lone Mg ad-atom on Al(110) | r2SCAN+rVV10 | minimum adatom–Al distance in the ground-state adsorption geometry 2.87 Å | perpendicular height over the clean surface's highest atom, in the most favorable site 1.65 Å | absolute value of the Hirshfeld-projected spin moment on the adatom, most stable site 0.00 μB